First-principles data

DFT (r2SCAN) run on wurtzite gallium(III) nitride in P63mc, arsenic–boron defect pair (As_N–B_Ga), charge +2, C1 symmetry, local vibrational mode: the 2nd highest of 8 finished: Δω_harm (¹¹B→¹⁰B at defect B) = 30.1 cm-1, Δω_harm (¹⁴N → ¹⁵N at an N site 1.55 Å from the defect B) = -4.2 cm-1